Computed values

At the HISS level, an indium dopant on an aluminum site (In_Al) in Cu2Sb-type MnAlGe in P4/nmm (1/8 substitution) shows a near-Fermi-level density of states (DOS, window half-width ≈ 0.4 eV) of 0.261 states/eV per atom, a spin polarisation near the Fermi level of -8.67 %, a net magnetic moment of the simulation cell (spin only) of 30.7 μB and a largest atomic spin magnetic moment of 4.101 μB. At the vdW-DF3-opt2 level, CaMgAgGa(110) surface in F-43m (thickness t = 7.3 Å) shows a calculated energy gap of 0.00 eV. According to DFT-PBEsol, a neutral aluminum-on-zinc antisite defect (Al_Zn) in ZnVAlO4 in Imma (28-atom simulation cell, with respect to the elemental phases) has a formation energy of -2.25 eV. At the MS0 level, a neutral magnesium-site vacancy (V_Mg) in MgIr2O6 in P42/mnm (36 atoms/cell) shows a near-Fermi-level density of states (DOS, window half-width ≈ 0.4 eV) of 0.478 states/eV per atom. At the DFT-PBEsol level, Sr4SnSiO8 in F222 shows a bulk modulus B_0 of 82 GPa. According to DFT-HSE06, MgIn3Sn2(010) surface in Cmmm (thickness t = 21.4 Å) (remark: doubtful) has a near-Fermi-level density of states (DOS, window half-width ≈ 0.2 eV) of 0.366 states/eV per atom. At the DFT-r2SCAN level, Sc2ZrPd(110) surface in P4/mmm (thickness t = 11.6 Å) shows a mean nearest-neighbour (NN) spacing of 2.845 Å, a slab thickness between the outermost nuclei of 9.242 Å and a minimum nearest-neighbour distance of 2.725 Å. According to r2SCAN+D3(BJ), a two-dimensional (2D) nanosheet of ZrSn2S4Se2 in C2/m (1 ML) has an ionization energy of 6.61 eV. At the DFT-PBEsol level, FeCu3Sb4Te4 in Pm (remark: not the ground state) shows a volume of 27.6 Å³ per atom. At the DFT-PBEsol level, MgPd6Zn5 in Cmmm shows a lowest optical phonon frequency at Γ (imaginary shown as negative) of 96.88 cm⁻¹. At the CAM-B3LYP level, a tin dopant on an iridium site (Sn_Ir) in Sr4IrO6 in R-3c (1/4 substitution) (remark: doubtful: the cells may be in different spin or electronic states, so their differences needn't come from the stated change) shows a calculated largest E_g near the Fermi energy of 3.362 eV, a calculated HOMO-LUMO energy gap ΔE_HL of 3.362 eV and a largest atomic spin magnetic moment of 1.460 μB. At the DFT-r2SCAN level, VW3N4(100) surface in Imm2 (thickness t = 5.7 Å) shows a mean nearest-neighbour (NN) spacing of 2.046 Å, a slab thickness between the outermost nuclei of 4.102 Å and a minimum nearest-neighbour distance of 2.007 Å.